{"compound": "MnCuGa", "space_group": "P6_3/mmc", "method": "r2SCAN", "first-neighbor distance r(Cu–Ga) [Å]": 2.40, "NN Mn–Mn separation [Å]": 2.75}
{"compound": "Hf2RuAu6", "space_group": "C2/m", "method": "r2SCAN", "first-neighbor distance r(Hf–Ru) [Å]": 2.69, "NN Au–Au separation [Å]": 2.79, "first-neighbor distance r(Hf–Au) [Å]": 2.84}
{"compound": "Ti10CrBi4Sb", "space_group": "I422", "method": "r2SCAN", "first-neighbor distance r(Cr–Sb) [Å]": 2.67, "NN Ti–Ti separation [Å]": 2.67, "first-neighbor distance r(Ti–Cr) [Å]": 2.73, "first-neighbor distance r(Ti–Bi) [Å]": 2.82}
{"compound": "BaLaPd2P2", "space_group": "P-3m1", "method": "r2SCAN", "first-neighbor distance r(Pd–P) [Å]": 2.45, "first-neighbor distance r(La–P) [Å]": 3.15, "first-neighbor distance r(Ba–Pd) [Å]": 3.38}